Q: What does r2SCAN+U give for orthorhombic NiSr3O4 in Pmmm?
A: The density is 5.38 g/cm³ and the energy above competing phases is 36 meV/atom.

Task: estimate the r2SCAN result for Nb8InSb in P4/m.
Answer: density 8.66 g/cm³, cohesive energy 5.70 eV/atom and states at Fermi level 1.009 per eV per atom

Q: What does r2SCAN give for orthorhombic Ti10O13N3 in Cmcm?
A: The density is 4.18 g/cm³, the energy above competing phases is 48 meV/atom, the cohesive energy is 6.71 eV/atom and the states at Fermi level is 0.24 per eV per atom.

Q: What does r2SCAN give for rhombohedral Mg13GeO12 in R-3m?
A: The density is 3.73 g/cm³, the energy above competing phases is 34 meV/atom, the cohesive energy is 5.05 eV/atom and the states at Fermi level is 0.02 per eV per atom.

Q: What does r2SCAN+rVV10 give for cubic (NO)(PF6) (nitrosonium hexafluorophosphate) in Pa-3?
A: The density is 2.80 g/cm³, the energy above competing phases is 9 meV/atom and the cohesive energy is 3.97 eV/atom.

Task: estimate the PBEsol result for TiPd3 in I4/mmm.
Answer: density 10.48 g/cm³, energy above competing phases 50 meV/atom and states at Fermi level 0.52 per eV per atom

Task: estimate the r2SCAN result for ZrCdTl2 in P4/mmm.
Answer: density 11.15 g/cm³, cohesive energy 2.79 eV/atom and states at Fermi level 0.37 per eV per atom

Task: estimate the PBEsol result for rhombohedral Y6Li2N7 in R-3m.
Answer: density 5.36 g/cm³, energy above competing phases 50 meV/atom and states at Fermi level 0.52 per eV per atom

Q: What does r2SCAN give for ScSbSe in P4/nmm?
A: The density is 5.58 g/cm³, the energy above competing phases is 103 meV/atom, the cohesive energy is 4.27 eV/atom and the states at Fermi level is 0.40 per eV per atom.

Task: estimate the r2SCAN result for trigonal SiC (silicon carbide) in P-3m1.
Answer: density 3.12 g/cm³, energy above competing phases 202 meV/atom and cohesive energy 6.24 eV/atom
In the lab, SiC (6H, P63mc) shows a density of 3.21 g/cm³. In the lab, SiC (β (cubic), F-43m) shows a cohesive energy of 6.34 eV per atom.

Task: estimate the r2SCAN result for rhombohedral V6O7 in R-3.
Answer: density 5.32 g/cm³, energy above competing phases 7 meV/atom and cohesive energy 6.11 eV/atom

Task: estimate the r2SCAN result for Hf2Mo3Si in R-3m.
Answer: density 10.85 g/cm³, energy above competing phases 110 meV/atom, cohesive energy 6.06 eV/atom and states at Fermi level 0.74 per eV per atom

Task: estimate the r2SCAN result for triclinic AlSc2LuLa4O12 in P-1.
Answer: density 6.60 g/cm³ and cohesive energy 7.02 eV/atom

Task: estimate the r2SCAN result for tetragonal Na2Si2O5 (sodium disilicate) in I41.
Answer: density 2.46 g/cm³ and cohesive energy 5.55 eV/atom
In the lab, Na2Si2O5 (monoclinic, P21/c) shows a density of 2.6 g/cm³.

Q: What does r2SCAN give for Ba3SiO in P63/m?
A: The density is 4.90 g/cm³, the energy above competing phases is 36 meV/atom and the cohesive energy is 4.09 eV/atom.

Q: What does r2SCAN+rVV10 give for orthorhombic PdSeS in P212121?
A: The density is 5.85 g/cm³, the energy above competing phases is 14 meV/atom and the cohesive energy is 3.71 eV/atom.

Task: estimate the r2SCAN+rVV10 result for monoclinic Al2KGeAs in P21/c.
Answer: density 3.33 g/cm³, energy above competing phases -33 meV/atom and cohesive energy 3.55 eV/atom

Q: What does r2SCAN+rVV10 give for rhombohedral ordered Ga0.5Al0.5Sb in R3m?
A: The density is 4.89 g/cm³, the energy above competing phases is 3 meV/atom and the cohesive energy is 3.30 eV/atom.

Q: What does r2SCAN+rVV10 give for trigonal In4C6Te5 in P3m1?
A: The density is 5.22 g/cm³, the energy above competing phases is 23 meV/atom and the cohesive energy is 4.86 eV/atom.

Task: estimate the r2SCAN result for monoclinic Mn4NiMgSr2O12 in C2/m.
Answer: density 4.40 g/cm³, energy above competing phases 6 meV/atom and cohesive energy 5.19 eV/atom

Task: estimate the r2SCAN+rVV10 result for monoclinic Li2CaO4 in C2/m.
Answer: density 2.76 g/cm³, energy above competing phases 49 meV/atom and cohesive energy 4.21 eV/atom

Task: estimate the r2SCAN result for ScHf2VMo2C6 in R-3m.
Answer: density 9.03 g/cm³, energy above competing phases 46 meV/atom, cohesive energy 7.14 eV/atom and states at Fermi level 0.35 per eV per atom

Q: What does r2SCAN give for Cu3TiTa3O11 in C2221?
A: The density is 7.68 g/cm³, the energy above competing phases is 53 meV/atom and the cohesive energy is 6.40 eV/atom.

Task: estimate the r2SCAN result for ferroelectric barium aluminate.
Answer: density 4.07 g/cm³, energy above competing phases -23 meV/atom and cohesive energy 6.27 eV/atom